compound & space group & case & method & remark & result & measured \\
\hline
RuMn$_3$Cr$_4$ & Pmmm & - & DFT (PBEsol) & - & volume per atom 11 Å3/atom & - \\
GeS$_2$ & I$\bar{4}$2d & (100)-plane biaxial strain: -1% & r2SCAN meta-GGA & - & harmonic mean of the directional hole effective masses 0.653 m_e; energy difference ΔE with respect to the unstrained lattice 0.986 meV atom⁻¹; average in-plane normal stress (+ tensile, − compressive) -0.672 GPa & - \\
Pt$_2$Si$_3$ & P6$_3$/mmc & external pressure of 8 GPa & DFT (PBEsol) & - & volume per atom 15 Å3/atom & - \\
AgNb$_3$ & Pm$\bar{3}$n & - & r2SCAN-L & - & volume per atom 18 Å3/atom & - \\
Cl4 K2 Zn1 & C2/m, monoclinic & - & DFT (PBEsol) & - & ΔE$_f$ -1.6 eV per atom & - \\
Al$_{12}$NiCo$_3$Ta$_8$ & R$\bar{3}$m & external pressure of 2.5 GPa & r2SCAN meta-GGA & - & lattice constant a 10.09 Å; c-axis length 11.73 Å; calculated density 9.669 g/cc; mean nearest-neighbor separation 2.577 Å; shortest center-to-vertex distance in the Al coordination polyhedron 2.429 Å; longest Al–X distance (X = first-shell neighbor) 2.912 Å & - \\
NbHf$_4$S$_8$Te$_2$ & P3m1 & uniaxial strain ε = +1% along [11$\bar{2}$0] & HSE06 hybrid DFT & - & N(E) within ~0.4 eV of E$_F$ 0.247 states/eV per atom & - \\
Pt2Te & P63/mmc & - & MS0 & - & volume per atom 19 Å3/atom & - \\
Sn$_2$NbSe$_3$S$_3$ & R3 & - & DFT-LDA & - & N(E) within ~0.2 eV of E$_F$ 0.238 states/eV per atom & - \\
Sc$_4$O & Cmce & - & DFT-LDA & - & N(E) within ~0.2 eV of E$_F$ 1.682 states/eV per atom & - \\
AgPd$_2$Ge & P4/mmm & in the Pd$_2$AgSn lattice & r2SCAN meta-GGA & doubtful: it relaxed to a cell whose proportions differ from the given one's by over 8% & N(E) within ~0.2 eV of E$_F$ 0.600 states/eV per atom; ⟨v$_F$⟩ 4.324 10⁵ m/s & - \\
CoVTa$_5$Sb & Pmm2 & - & r2SCAN meta-GGA & - & calculated density 13.96 g/cc; mean nearest-neighbor separation 2.585 Å; lattice constant a 5.122 Å; unit-cell parameter b 5.182 Å; c-axis length 5.094 Å; ⟨d$_{NN}$⟩ (Co site, 12-fold coordination) 2.856 Å & - \\
cubic AlLaO$_3$ & Pm$\bar{3}$m & (001)-plane biaxial strain: +1% & DFT-LDA & - & computed band gap E$_g$ 3.3 eV & unstrained AlLaO3 (perovskite): band gap = 5.6 eV (d-state bandgap) \\
SrRuO3 & Pnma & +3.38% shear strain between [010] and [100] & r2SCAN meta-GGA & - & computed band gap E$_g$ 0.0 eV & unstrained SrRuO3 (Pnma): band gap = 0 eV (a metal, no gap) \\
NiPdFe$_3$Mn$_3$ & Cmme & - & DFT (PBEsol) & - & volume per atom 12 Å3/atom & - \\
SnGe5Se3TeS2 & Cm & - & DFT (PBEsol) & - & ΔE$_f$ -0.3 eV per atom & - \\